Simulation summary

Formula, Method, Remark, ΔEr (each adsorbed species calculated separately) [eV]
"SiH2CH3(a) → SiHCH3(a) + H(a) on the Si-terminated (111) face of TiSi2, Strukturbericht C54", rev-vdW-DF2, not checked against measurements, -0.16
the reaction AlHCl* → AlH* + Cl* on Mo(110), RPBE//rev-vdW-DF2, this method puts whole depositions too far uphill, 0.25
the reaction cyclo[CH(SiCl)CHCHCHCH]* → (Cp)* + SiCl* on Ni/Si-terminated NiSi(010) (axes b < a < c), rev-vdW-DF2, not checked against measurements, -0.29
the reaction cyclo[CCHCHCHCH]* → cyclo[CCCHCHCH]* + H* on Co/Si-terminated CoSi(100), RPBE//rev-vdW-DF2, not checked against measurements, 0.79